{"formula": "a free-standing (001) film of 6 cation layers cut from polar orthorhombic (Pca21) HfO2", "case": "polar axis c, 1×2 cell, with 2 × (OH⁻ added on the positive face and H⁺ added on the negative face), doped with 1 Zr for Hf per 52 Å² cell, dopants in the middle layers", "xc": "r²SCAN+rVV10", "remark": "not checked against measurements", "average effective coordination number (ECN) of zirconium atoms": 6.7, "average Zr bond length [angstrom]": 2.146, "average Bader charge of Zr [e]": 2.68, "mean bond-vector change far from the dopant atoms [angstrom]": 0.00}